First-principles data

Y6WO12 (#148)
functional: optB88-vdW
theoretical direct band gap: 3.204 eV

AgRhF4 (#65)
functional: vdW-DF3-opt1
theoretical direct band gap: 0.705 eV

CaSF (C2/m)
functional: WC
theoretical direct band gap: 1.834 eV

tetragonal scheelite BiVO4, +3% biaxial (110) strain at constant perpendicular cell length
functional: HISS
theoretical direct band gap: 4.014 eV

GeSi7 (P-43m), +1.2% uniaxial strain along [111]
functional: HSE06
theoretical direct band gap: 0.953 eV

HfTiRuPtSb2 (#9), ε_[010] = +0.8%, uniaxial
functional: BEEF-vdW
theoretical direct band gap: 0.905 eV

ScAlN2 (#123), 1.5 GPa
functional: PBEsol
theoretical direct band gap: 0.559 eV

Cd3Ga3As3SeS2 (#8), cell parameters taken from Cd3Ga3Sb3SeS2
functional: HSE06
theoretical direct band gap: 0.477 eV

TaN (#109), +2.4% equibiaxial strain in (001)
functional: evGW0@PBEsol
theoretical direct band gap: 1.032 eV

Li3Cl2At (#44), -1.2% equibiaxial strain in (001)
functional: HSE06
theoretical direct band gap: 4.141 eV

MgCdGe2As4 (#82)
functional: WC
theoretical direct band gap: 0.204 eV

MgCd3O4 (#215)
functional: B3PW91
theoretical direct band gap: 2.136 eV